We ran r²SCAN on ordered Ga0.5Al0.5As0.75Sb0.25 (C2, no. 5) (ε_biax = -3% in the (001) plane, all other strains zero) and found that its calculated band gap Eg is 1.26 eV. When K2SrZn2S4 (C2/m, no. 12) is calculated with r²SCAN, the calculated band gap Eg is 2.65 eV. We ran HSE06 on Zr2AuAg (Pmmm, no. 47) (keeping the Zr2AuZn lattice) and found that its calculated band gap Eg is 0.00 eV. We ran PBEsol on Mg2CdN2 (I4/mmm, no. 139) and found that its calculated band gap Eg is 0.00 eV. We ran N12-SX on AgAuZnGeSe4 (I-4, no. 82) and found that its calculated band gap Eg is 0.62 eV. We ran N12 on ordered Si1.5Ge0.5C (I-4m2, no. 119) (+3% equibiaxial strain in (100)) and found that its calculated band gap Eg is 0.00 eV. We ran SCAN+rVV10 on SiSeH2 (Cm, no. 8) (remark: doubtful: it relaxed to a cell whose proportions differ from the given one's by over 8%) and found that its calculated band gap Eg is 2.24 eV. When Sn2CGe (P6_3mc, no. 186) (ε_biax = -3.6% in the (10-10) plane, all other strains zero) is calculated with r2SCAN+SOC, the calculated band gap Eg is 0.00 eV.